DFT results

HfSr2S4 [Pbam] (+1% [010] uniaxial strain, lateral dimensions fixed) was studied in PBEsol, where its calculated smallest direct gap equals 1.345 eV.